First-principles data

Crystal, Symmetry, Functional, Remark, Formation energy per atom [eV atom⁻¹]
orthorhombic Co4NbTi2Ge4, No. 71, GGA-PBEsol, -, -0.52
Cd8Te3Se4S, Cm, SevenNet-l3i5 (machine-learned potential), -, -0.55
hexagonal Ga3Rh2RuSc3, No. 189, r2SCAN+SOC, doubtful: it includes the strain energy of another functional's geometry, -0.83
orthorhombic BiInMg2, No. 59, GGA-PBEsol, -, -0.11
In3GaSb2As2, Amm2, GGA-PBEsol, -, -0.07
Pd5Cu4, I4/mmm, SOGGA, doubtful: it includes the strain energy of another functional's geometry, -0.06
YS2, P21/c, TM, doubtful: it includes the strain energy of another functional's geometry, -1.94
Ta3Nb3B8, P-1, RPA@r2SCAN, -, -0.81